First-principles data

1. tetragonal B1 Mg3 N3 in P4/mmm, started as P4/mmm: rSCAN formation energy -1.05 eV/atom
2. tetragonal Ag1 Cs1 Po1 in P4/nmm: LDA volume 35.4 Å³/atom
3. Sr3SiO in Imma: HSE06 formation energy -1.37 eV/atom
4. CoRh2Ni in I-4m2, on the lattice of CoRh2Pt: r²SCAN mean distance to the nearest neighbour 2.676 Å, mean distance from the Ni site to its 12 nearest neighbours 2.678 Å